1. gallium-doped GeO2 with a dopant concentration of 10^19 cm⁻³, annealed at 600 °C after growth at 600 °C, an anion share of 1 and a hydrogen partial pressure of 10^−5 bar: VASP (PBEsol with hybrid band edges) (remark: hydrogen from H2 or its compound with the anion, whichever gives it the lower chemical potential) electronic chemical potential μ_e at room temperature 0.594 eV, acceptor ionisation energy 0.178 eV, log₁₀ of the solubility C_sol in cm⁻³ 16.63, supersaturation expressed as a chemical potential difference 0.537 eV